Computed values

## TaZrLaO6 [Pna21]
r²SCAN results
shear elastic modulus: 81 GPa
tensile modulus: 209 GPa

## Ga5Fe6 [C2/m]
r²SCAN results
ρ: 7.84 g/cm³
decomposition energy (negative if stable): 11 meV/atom
cohesive energy: 3.94 eV per atom
D(E_F): 0.41 per eV per atom